DFT results

HSE06 ΔSCF run on HfO2/SiO2 on Si(001), Si atom (bonded to 4 Si at 2.36 to 2.38 Å; 5.4 Å from the defect's centre; 1.7 Å into the Si from the Si/SiO2 interface at the channel's upper face) at interstitial H (charge -1; 0.9 Å into the amorphous SiO2 from the Si/SiO2 interface at the channel's upper face) in a stack (remark: atoms' shifts narrowly missed their lab check; one small model of the interface; the frozen core made Si's shifts 12% too large in test molecules) finished: defect-induced shift in the Si 2p binding energy of the same atom = -0.34 eV
LAK on r²SCAN geometries run on a-Ga-Zn-O (cation ratio Ga:Zn = 1:5), H atom (neighbours Zn at 1.62 Å (which has 3 O), Zn at 1.73 Å (3 O); nearest O at 2.53 and 2.77 Å) at interstitial H (charge -1; as H on metal; nearest metals Zn at 1.6 Å, Zn at 1.7 Å, Zn at 3.2 Å, Zn at 3.2 Å and Zn at 3.2 Å) (remark: such values missed their lab check, which had only other elements; a learned potential made the glass; usually not the lowest form at this charge) finished: ²H quadrupole coupling C_Q (eQV_zz/h) = 0.053 MHz, asymmetry parameter η of the electric field gradient tensor = 0.80
RPBE run on adsorbed NH2 on clean TiN(100), not dissociated, surface concentration 0.86E14 cm-2 finished: shortest N-Ti bond length between adsorbate and surface = 1.97 angstrom
DFT (PBEsol) run on 8-formula-unit anatase TiO2 supercell with 5 Hf substituted for Ti, single quasirandom supercell with P2 symmetry at zero stress (remark: not checked against measurements) finished: lowest Γ-point optical phonon frequency (24-atom cell, no LO-TO splitting) = 40 cm-1, highest optic-mode wavenumber at the Brillouin-zone centre (cell of 24 atoms, LO–TO splitting omitted) = 848 cm-1
r²SCAN ΔSCF on r²SCAN+rVV10 geometries run on bare Mo(110) slab, C atom (bonded to 3 H and Pt, and to Mo of the surface) of intact adsorbed Pt(MeCp)Me3, at a coverage of 0.89/nm² (remark: its lab check passed, but had no case like this; partly dissociated, with a bond stretched by over 18%) finished: binding energy of the C 1s photoemission line (zero at the Fermi level, calibrated using one measured line) = 283.71 eV
PBE0-D3(BJ)//ωB97X-D3(BJ) run on silyl-transfer reaction RhCl(CO)2 + SiHCl3 → Rh(SiCl3)(CO)2 + HCl in the gas phase (remark: not checked against measurements) finished: reaction enthalpy ΔHr (298 K) = 7.6 kJ mol⁻¹
LAK with a full core hole on r²SCAN geometries run on non-crystalline In–Ga–Zn oxide with [In]:[Ga]:[Zn] = 1:1:4, O atom (neighbours Ga at 1.84 Å (which has 4 O), Zn at 1.92 Å (5 O), Zn at 1.95 Å (4 O)), no defects, quench #3, broadening = 1 eV, energy calibrated to expt. ZnO peak (remark: such values missed their lab check; a learned potential made the glass) finished: O K-edge absorption onset at a cross section of 0.25 Mb = 531.86 eV, intensity-weighted mean energy of the O K-edge absorption (528–548 eV) = 538.74 eV, O K-edge XAS peak position (1st of 3 peaks) = 534.5 eV, O K-edge NEXAFS peak energy (2nd peak out of 3) = 537.4 eV, hν at O K-edge XAS peak 3 of 3 = 545.2 eV
scalar-relativistic LDA run on isolated neutral Cl–Cl atom pair, spin treatment: unrestricted, state: lowest found (remark: unlike r2SCAN's) finished: net number of unpaired spins at a separation of 0.15 Å = 0.00, net number of unpaired spins at a separation of 0.2 Å = 0.00, net number of unpaired spins at a separation of 0.25 Å = 0.00
r²SCAN-D4//ωB97X-D3(BJ) run on gas-phase EI fragmentation pathway WHF4 + e⁻ → WHF3 + F⁺ + 2e⁻ (remark: not checked against measurements) finished: thermochemical onset at 0 K = 22.65 eV
PBE0-D3(BJ)/SMD//B3LYP-D4 run on aqueous cleavage of the Ge-O bond of Ge(OH)3-OSiH3 (a cluster model of SiGe's oxide) by HF2⁻ with NH4⁺, microsolvated by 3 additional H2O, c(preassociated etchant) = 1 mol/L, associative path (remark: this method missed its lab check; in ωB97M-V/SMD it lies below a neighboring minimum, so is no barrier from that side) finished: Gibbs energy ΔG of transition state 2 (transfer of hydrogen) relative to the infinitely separated reactants at 25 °C = 17.6 kJ mol⁻¹
hybrid DFT (HSE06) run on zinc-blende boron phosphide (#216), W interstitial defect (W_i) finished: closest tungsten–boron distance, charge state +2 = 2.07 angstrom, closest tungsten–boron distance, charge state +1 = 2.05 angstrom, closest tungsten–boron distance, charge state 0 = 2.07 angstrom
HSE06 (partly with r²SCAN force constants) + T-matrix and Boltzmann transport run on corundum-type gallium(III) oxide, Sn incorporated on the Ga sublattice (Sn_Ga), +1 charge state, 1 × 10²⁰ defects per cm³, at 300 K within the relaxation time approximation, excluding scattering by free carriers (remark: the same calculation in r2SCAN missed its lab check on dopants that give free carriers; the defect's scattering is probably a little low) finished: frequency at which the cumulative κL reaches 50% of its total = 2.6 THz, phonon MFP at 50% thermal conductivity accumulation = 59 nm
rev-vdW-DF2//r²SCAN+rVV10 run on Cu(111) (clean surface), inhibitor layer of trimethoxy(propyl)silane (bound by Si(nPr)(OMe)3 → SiC6H15O3* + ½ H2), A = 1.48 nm² per cell (remark: r2SCAN+rVV10 missed its lab check on layers' densities and losses; the full layer is bonded otherwise than a lone molecule; the full layer is unfavourable at 200 °C and 100 Pa; this layer may not form) finished: number of molecules per unit area at saturation (until sites run out or further molecules gain over 0.5 eV less than the first) = 2.0 molecules per nm²
r²SCAN ΔSCF on r²SCAN+rVV10 geometries run on bare monoclinic ZrO2(-111), C atom (bonded to H and 2 C) of intact adsorbed acetylacetone (enol), coverage 0.75 per nm² (remark: its lab check passed, but had no case like this; at best metastable, as a reacted form is lower) finished: binding energy Eb of the carbon 1s level with respect to the vacuum level of the surface without adsorbates (calibrated to one measured line) = 288.65 eV
B3LYP-D4/C-PCM with 12 explicit outer waters run on aqueous [Ni(P2O7)(H2O)4]²⁻ ion, octahedral, triplet, ligand bound by 2 phosphoryl O; ligand, in any protonation state: pyrophosphate finished: dav(Ni–O_phosphoryl) = 2.067 angstrom, mean Ni–O(H2O) bond length = 2.114 angstrom, no. of H-bonds donated to outer H₂O = 3, number of solute–outer water hydrogen bonds with the solute as acceptor = 12
RPBE at r²SCAN's lattice run on 4H-SiC (P63mc), Cl on C's site next to interstitial H, 4H polytype, charge -1, C1 but nearly Cs symmetry, local vibrational mode: the 3rd highest of 3 finished: harmonic frequency ω = 1393 cm-1